Simulation summary

Formula  System  Theory  Remark  Isotropic ⁶⁹Ga hyperfine coupling [MHz]  Principal ⁶⁹Ga hyperfine value (smallest in size) [MHz]  Principal ⁶⁹Ga hyperfine value (middle in size) [MHz]  Principal ⁶⁹Ga hyperfine value (largest in size) [MHz]
amorphous Ga2O3  Ga atom (neighbours O at 1.83, 1.86 and 1.91 Å; nearest metal Ga at 3.06 Å; 1.82 Å from the defect) with the most spin in its sphere at an O vacancy (charge +1; the missing O was bonded to 3 Ga; nearest metals Ga at 1.8 Å, Ga at 2.1 Å, Ga at 3.0 Å, Ga at 3.2 Å and Ga at 3.3 Å)  r²SCAN  not checked against measurements; a learned potential made the glass; this method's Ga and In couplings were 30 to 70% too small in two measured radicals; the isotropic part lacks core polarization; this form is never the stable one in HSE06  3384  3300  3302  3551